{"compound": "CaNiPtO4", "space_group": "Imma", "method": "r2SCAN+U", "mean net atomic charge of Ca from Bader analysis [e]": 1.58, "mean net atomic charge of Ni from Bader analysis [e]": 1.31, "mean net atomic charge of Pt from Bader analysis [e]": 1.56, "mean net atomic charge of O from Bader analysis [e]": -1.11}
{"compound": "Mg3Ag", "space_group": "P63cm", "method": "r²SCAN", "mean net atomic charge of Mg from Bader analysis [e]": 1.35, "mean net atomic charge of Ag from Bader analysis [e]": -4.05}